gas-phase reaction Ru(iPr-amd)3 + H2O → Ru(OH)(iPr-amd)2 + HiPr-amd, iPr-amd: N,N'-diisopropylacetamidinato
functional: PBE0-D3(BJ)
remark: not checked against measurements
reaction enthalpy at 298 K: 93.0 kJ mol⁻¹
reaction entropy at 298 K and 1 bar: 96 J/(mol K)

the gas-phase dissociative electron attachment e⁻ + C6H5I → Ph⁻ + I, parent molecule: iodobenzene
functional: CCSD(T)//ωB97X-D3(BJ)
remark: not checked against measurements
thermodynamic threshold energy at 0 K: 1.72 eV

bare (111) face of copper, H2O adsorbed on a full inhibitor layer of HCOOH (bound by HCOOH → CHO2* + ½ H2; 6.7 per nm²), lateral cell area: 1.48 nm²
functional: RPBE//r2SCAN+rVV10
remark: r2SCAN+rVV10 missed its lab check on layers' densities and losses; includes a rearrangement of the surface
non-dissociative adsorption energy (negative if bound): 0.22 eV

the aqueous equilibrium [Cu(H2O)6]²⁺ + C2H2N3⁻ ⇌ [Cu(C2H2N3)(H2O)5]⁺ + H2O, ligand, in any protonation state: 1,2,4-triazole
functional: ωB97M-V/C-PCM//B3LYP-D4 with no outer waters
remark: the same calculation in ωB97M-V/SMD missed its lab check
log10 of the association constant at 25 °C: 15.9

amorphous InGaZnO4 of low density (5.53 g/cm³), O atom (neighbours Ga at 1.85 Å (which has 4 O), Zn at 2.04 Å (3 O), Zn at 2.05 Å (5 O), In at 2.14 Å (5 O)), defect-free, quenched sample 3, 1 eV broadening, energy scale calibrated to ZnO's measured peak
functional: r2SCAN with a full core hole
remark: not checked against measurements; a learned potential made the glass
peak absorption cross section at the oxygen K edge (1st peak out of 2): 1.33 Mb
oxygen K-edge photoabsorption cross section at peak 2 of 2: 0.83 Mb

amorphous In-Ga-Zn oxide (In:Ga:Zn = 5:1:3), In atom (bonded to 6 O at 2.12 to 2.38 Å), defect-free, quenched sample 1
functional: r²SCAN
remark: such values missed their lab check, which had only other elements; a learned potential made the glass; the sign means little, as η is near 1
¹¹⁵In NMR quadrupolar coupling parameter C_Q: 150 MHz
electric-field-gradient (EFG) asymmetry η: 0.94

TiN(111), with a full layer of O in the places of the next N, and H on one O in three, etch step *Ti + *OH + HF(g) → *Ti-F + H2O(g) (HF turning OH into H2O), lateral cell area of 0.93 nm²
functional: r2SCAN+rVV10
remark: not checked against measurements
intrinsic barrier from the adsorbed state: 1.87 eV
ETS relative to the separated reactants: 1.19 eV
reverse barrier from an intermediate: 1.95 eV

the reaction Co(tmeda)Cl2* + AlH3* → Co(tmeda)Cl* + AlH3Cl* on Al/Co-terminated CoAl(110), tmeda: tetramethylethylenediamine
functional: RPBE//rev-vdW-DF2
remark: may include the slab's own magnetism; only an estimate, as no saddle converged; further bonds break past the saddle
transition-state energy relative to the separately adsorbed reactants: 0.22 eV

amorphous HfO2 film surface with an areal OH density of 6.7/nm², reaction BCl3 → BCl2* + Cl*, lateral cell area: 1.19 nm²
functional: HSE06-D3(BJ)//r2SCAN+rVV10
remark: r2SCAN+rVV10 missed its lab check on barriers; includes a surface proton's move; one patch of a glass that a learned potential made; other bonds change too
transition-state energy relative to the adsorbed state: 0.17 eV

adsorbed O3 on clean Pnma NiSi(010), with b the shortest cell edge, molecular adsorption, coverage 0.89 nm⁻²
functional: rev-vdW-DF2
remark: not checked against measurements; may include a relaxation of the slab itself; the thin slab distorts; the surface is metastable, as it has a lower form; at best metastable, as a reacted form is lower in r2SCAN+rVV10
adsorption energy E_ads (negative = exothermic): -4.69 eV

MgO [Fm-3m], Ge on Mg's site, neutral, 1e20 defects/cm³
functional: PBEsol (partly with r2SCAN force constants) + T-matrix and Boltzmann transport
remark: the same calculation in r2SCAN missed its lab check
κ_lat at 300 K with the defects modeled as pure mass disorder: 45.6 W m⁻¹ K⁻¹
κL (300 K, defect IFC perturbation only): 46.2 W m⁻¹ K⁻¹

elementary step CCHCH(C)O* + * → CCHCHO* + C* on Ru(0001)
functional: harmonic transition-state theory on rev-vdW-DF2
remark: this method missed its lab check on barriers
lg(k_fwd/s⁻¹) at 200 °C: 6.6
lg(k_fwd/s⁻¹) at 300 °C: 7.8
lg(k_fwd/s⁻¹) at 400 °C: 8.6
log10 kb (s⁻¹ per site, unit coverages) at 300 °C: 0.4

AlN(10-10), with one NH2 on each top Al and one H on each top N, after replacing 6.5 NH2 per nm² by F, lateral cell area of 0.93 nm²
functional: r2SCAN+rVV10
Q_Bader (mean) of added F bound to 1 Al: -0.88 e
d(F-Al), mean for added F bonded to 1 Al: 1.663 Å

formation of SiH3SiH* and SiH3* from SiH3SiHSiH3* on (10-11)-oriented hexagonal MoSi2 with a terminating Si layer
functional: optB88-vdW//rev-vdW-DF2
remark: the same calculation in rev-vdW-DF2 missed its lab check; a lower path, on which other bonds change too, may exist; the barrier may be far too high, as the path may not begin at the reactant's lowest pose
activation barrier relative to the adsorbed reactant: 0.49 eV

amorphous mixed oxide of indium, gallium and zinc in the atomic proportions 1:1:4, Zn atom (bonded to 4 O; 3.38 Å from the defect) at an O vacancy (charge +2; the missing O was bonded to 1 In, 1 Ga and 1 Zn; nearest metals In at 2.2 Å, Zn at 2.3 Å, Ga at 2.8 Å, Zn at 3.1 Å and Zn at 3.4 Å)
functional: HSE06 on r2SCAN geometries
remark: such values missed their lab check; a learned potential made the glass
C_Q(⁶⁷Zn): -12.0 MHz

alpha-quartz SiO2 [P3221], Al on Si's site next to N on O's site, charge +1, spin 1/2, about C1 symmetry, nucleus: N with 1 O at 1.34 Å, 1 Si at 1.82 Å and 1 Al at 1.92 Å, part of the defect and with the most spin
functional: r2SCAN on HSE06 geometries
∫(ρ↑ − ρ↓) dV over the atom's Voronoi cell: 0.659 electrons

the reaction Al(C2H5)2Cl* → Al(C2H5)Cl* + C2H5* on Al/Rh-terminated RhAl(110)
functional: rev-vdW-DF2
remark: this method missed its lab check
activation barrier relative to the adsorbed reactant: 0.35 eV
ETS − E(gas-phase reactant): -1.46 eV

the bcc Mo(110) / Y-terminated CrB-type YSi(010) junction, listed from the bottom up, matched at 14:6 surface cells, strained by up to 1.2%, each crystal's close-packed rows turned from the last one's by 6°
functional: r2SCAN + Landauer transport
remark: this method missed its lab check on sharp joins of pure metals; an idealized interface
resistance-area product: 3.76 fΩ m²
R̄ (incident from bottom Mo): 85.5 %
R̄ for electrons incident from the upper YSi: 40.5 %
Landauer–Büttiker conductance per unit area: 0.1673 ×10¹⁵ S/m²

cubic Y2O3 [Ia-3], N on O's site, in its lowest form at each charge
functional: DD-r2SCAN
remark: the supercell may bias an open shell's anisotropy; not checked against measurements
(dE_f/dε_∥)_min over orientations, (001) biaxial strain, tension positive, q = +2, EF = E_VBM: -117 meV/%
max. slope of formation energy vs. (001) biaxial tensile strain across orientational variants of the defect, q = +2, EF = VBM: 64 meV/%
strain sensitivity of the defect formation energy under [110] uniaxial tensile stress, signed minimum over orientations (q = +2, Fermi level at VBM): -57 meV/%
formation energy change per unit tensile strain under [110] uniaxial stress, highest value over orientations, q = +2, EF at the valence band maximum: 55 meV/%

the reaction BHBr2* → BBr2* + H* on Mo(111)
functional: harmonic transition-state theory on RPBE//rev-vdW-DF2
remark: only an estimate, as no saddle converged; a reactant or product has no intact minimum; further bonds break past the saddle
lg(k_fwd/s⁻¹) at 200 °C: 6.6
lg(k_fwd/s⁻¹) at 300 °C: 7.7
lg(k_fwd/s⁻¹) at 400 °C: 8.6
common logarithm of the reaction probability per molecule striking the surface from the gas at 300 °C: 0.0

*Ir(CH2CHCH2)2 + *H → *Ir(CH2CHCH2) + *CH3CHCH2 on Ir(111)
functional: harmonic transition-state theory on r2SCAN+rVV10//rev-vdW-DF2
remark: the same calculation in rev-vdW-DF2 missed its lab check on barriers; the barrier may be far too high, as the path may not begin at the reactant's lowest pose
log10 k_fwd (s⁻¹ per site, unit coverages) at 200 °C: -1.3
log10 k_fwd (s⁻¹ per site, unit coverages) at 300 °C: 1.2
log10 k_fwd (s⁻¹ per site, unit coverages) at 400 °C: 3.0
log10 kb (s⁻¹ per site, unit coverages) at 300 °C: 3.9

two-atom system of uncharged He and Cl in free space, lowest-energy state found, with respect to the isolated atoms
functional: scalar-relativistic Hartree-Fock
remark: not checked against measurements
potential energy of interaction with the atoms 0.25 Å apart: 581.4 eV
potential energy of interaction with the atoms 0.3 Å apart: 414.0 eV
potential energy of interaction with the atoms 0.35 Å apart: 301.0 eV
potential energy of interaction with the atoms 0.4 Å apart: 220.7 eV
potential energy of interaction with the atoms 0.45 Å apart: 162.8 eV
potential energy of interaction with the atoms 0.5 Å apart: 121.0 eV

substrate-free ZrO2 film with a thickness of 8 cation layers, cut parallel to the (011) plane of the polar Pca21 crystal, polar axis c, in-plane lattice relaxed, with areas as cut, with 1 × (OH⁻ added on the positive face and H⁺ added on the negative face) per 38 Å² cell
functional: r2SCAN on r2SCAN+rVV10 geometries
remark: not checked against measurements; sensitive to the arrangement of H
vacuum-level shift on going from the negatively to the positively polarised face: 0.86 eV

rhombohedral YOF [R-3m], Na on Y's site, with the pure elements as reservoirs
functional: rev-vdW-DF2 with HSE06 band edges
remark: not checked against measurements
midgap formation energy: 5.59 eV
stable charge state q at midgap EF: -2 e